At the transition-state theory on r²SCAN+rVV10 level, the reaction [C6H5O]* + Ru(EtCp)2 → EtCp* + [C6H5O]Ru(EtCp) (Ru(EtCp)2 = bis(ethylcyclopentadienyl)ruthenium) at a full inhibitor layer of phenol (bound by phenol + OH* → C6H5O* + H2O; 4.1 per nm²) on a-SiO2 with a surface OH coverage of 4.1 per nm² (1.45 nm² supercell, gas pressure 10 Pa) (remark: not checked against measurements; from a constrained structure, not a true saddle; one patch of a glass that a learned potential made; the slab has a lower form; with estimated vibrations) shows an E_a(from adsorbed state, 250 °C) in the Arrhenius rate law of 5.71 eV, a log10 of the frequency factor for reaction of the adsorbed molecule in s⁻¹ at 250 °C of 11.1, a log10[k(250 °C)/s⁻¹] for the adsorbed precursor state reacting of -43.9 and a log10 γ (γ = reaction probability per collision) at 250 °C of -54.4. According to transition-state theory on rev-vdW-DF2//r²SCAN+rVV10, the reaction Hf(OtBu)4 → Hf(OtBu)3* + OtBu* (Hf(OtBu)4 = tetrakis(tert-butoxo)hafnium) on clean TiN(100) (1.78 nm² supercell, gas pressure 10 Pa) (remark: this method missed its lab check on sticking probabilities; crowded by its periodic images) has an E_a(from adsorbed state, 250 °C) in the Arrhenius rate law of 1.72 eV, a log10[k(250 °C)/s⁻¹] for the adsorbed precursor state reacting of -2.1, a log10 of the backward rate constant (s⁻¹) at 250 °C of 4.5 and a log10(forward TOF / s⁻¹) at 250 °C, without the back reaction of -2.1. According to transition-state theory on optB88-vdW//r²SCAN+rVV10, the reaction Hf(NMe2)4 → C8H23HfN4* + H* (by C-H scission; Hf(NMe2)4 = tetrakis(dimethylamido)hafnium) at a full inhibitor layer of 1-hexene (bound by BuCHCH2 → C6H11* + ½ H2; 4.4 per nm²), less one molecule per cell, on bare Ru(0001) surface (1.57 nm² supercell, gas pressure 10 Pa) (remark: not checked against measurements; with estimated vibrations) has an E_a(from adsorbed state, 250 °C) in the Arrhenius rate law of 1.25 eV, a log10[k(250 °C)/s⁻¹] for the adsorbed precursor state reacting of -3.4, a log10 of the backward rate constant (s⁻¹) at 250 °C of 7.3 and a log10 γ (γ = reaction probability per collision) at 250 °C of -10.5. According to transition-state theory on optB88-vdW//r²SCAN+rVV10, the reaction Al(iBu)3 → Al(iBu)2* + iBu* (Al(iBu)3 = triisobutylaluminium) at a full inhibitor layer of (dimethylamino)trimethylsilane (bound by SiMe3(NMe2) → SiC5H14N* + ½ H2; 2.0 per nm²), less one molecule per cell, on bare W(110) surface (1.48 nm² supercell, gas pressure 10 Pa) (remark: not checked against measurements; from a constrained structure, not a true saddle; with estimated vibrations) has an E_a(from adsorbed state, 250 °C) in the Arrhenius rate law of 0.12 eV, a log10[k(250 °C)/s⁻¹] for the adsorbed precursor state reacting of 11.9, a log10 of the backward rate constant (s⁻¹) at 250 °C of 11.6 and a log10(forward TOF / s⁻¹) at 250 °C, without the back reaction of 4.2. According to transition-state theory on HSE06-D3(BJ)//r²SCAN+rVV10, the reaction Cl* + Hf(MeCp)2Me(OMe) → Me* + Hf(MeCp)2Cl(OMe) (Hf(MeCp)2Me(OMe) = methoxo(methyl)bis(methylcyclopentadienyl)hafnium) on (-111) facet of monoclinic HfO2 bearing 2.3 terminal and 6.9 bridging chlorine atoms per square nanometer (1.31 nm² supercell, gas pressure 10 Pa) (remark: r2SCAN+rVV10 missed its lab check on sticking probabilities; includes the strain of a crowded layer) has an E_a(from adsorbed state, 250 °C) in the Arrhenius rate law of 1.70 eV, a log10[k(250 °C)/s⁻¹] for the adsorbed precursor state reacting of -5.7, a log10 of the backward rate constant (s⁻¹) at 250 °C of -4.2 and a log10 γ (γ = reaction probability per collision) at 250 °C of -16.2. At the transition-state theory on rev-vdW-DF2//r²SCAN+rVV10 level, the reaction Mo(PhEt)2 → Mo(PhEt)* + PhEt* (Mo(PhEt)2 = bis(ethylbenzene)molybdenum) on bare Cu(111) (1.48 nm² cell, gas at 10 Pa) (remark: this method missed its lab check on sticking probabilities; crowded by its periodic images; the adsorbed molecule is an ion; the path was followed in a higher electronic state; the saddle covers only part of the step) shows an E_a(from adsorbed state, 250 °C) in the Arrhenius rate law of 1.50 eV and a log10[k(250 °C)/s⁻¹] for the adsorbed precursor state reacting of -1.7. According to transition-state theory on HSE06-D3(BJ)//r²SCAN+rVV10, the reaction N-H* + Hf(NMe2)4 → N-Hf(NMe2)3* + HNMe2 (Hf(NMe2)4 = tetrakis(dimethylamido)hafnium) at a full inhibitor layer of pinacolborane (bound by HBpin + H* → BC6H12O2* + H2; 1.7 per nm²), less one molecule per cell, on amorphous Si3N4 with 4.3 NH2 and 4.3 NH per 100 Å² of surface (1.16 nm² supercell, gas pressure 10 Pa) (remark: not checked against measurements; crowded by its periodic images; its edge-sharing tetrahedra may be unusually reactive; one patch of a glass that a learned potential made; the slab has a lower form; with estimated vibrations) has an E_a(from adsorbed state, 250 °C) in the Arrhenius rate law of 0.23 eV and a log10[k(250 °C)/s⁻¹] for the adsorbed precursor state reacting of 10.9. At the transition-state theory on optB88-vdW//r²SCAN+rVV10 level, the reaction RuO(μ-O)2* + H2 → RuH(OH)(μ-O)2* on Si(100)-(2×1), with one H on each dimer atom, carrying the product of RuO4 → RuO3* + O* (with further changes of bonds, opening one of the surface's Si-Si bonds, with one of its O inserted into a bond of the surface) (1.18 nm² supercell, gas pressure 10 Pa) (remark: not checked against measurements; its electronic state is in doubt; the precursor's own reaction is doubtful; the reference surface relaxed to a lower form; the surface rearranged as it relaxed) shows an E_a(from adsorbed state, 250 °C) in the Arrhenius rate law of 0.20 eV and a log10(forward TOF / s⁻¹) at 250 °C, without the back reaction of 2.2.